Computed values

## gaseous HCOOH, name: formic acid
ωB97X-D3(BJ) results
shortest bond distance r(C–O): 1.197 Å
largest bond distance r(C–O): 1.342 Å
O–H bond length: 0.970 Å
C–H bond length: 1.098 Å